DFT results

Calculations on Zn at the Hf position in ordered Hf0.5Zr0.5O2 [Pc, No. 7] (total magnetic moment 0 μB for q = 0 and 1 μB for q = -1) with DD-r2SCAN (remark: a lower electronic state was found; one charge is never the lowest (negative U); such values missed their lab check) yield a vertical emission energy for radiative capture of an electron by the defect in charge state 0 of 0.10 eV. Calculations on Zn at the Si position in 3C-SiC (total magnetic moment 1 μB for q = -1 and 0 μB for q = -2) with r2SCAN meta-GGA (remark: such energies were too low in their lab check) yield a vertical emission energy for radiative capture of an electron by the defect in charge state -1 of 0.35 eV and a vertical photoionization energy for hole emission from charge state -1 of 1.37 eV.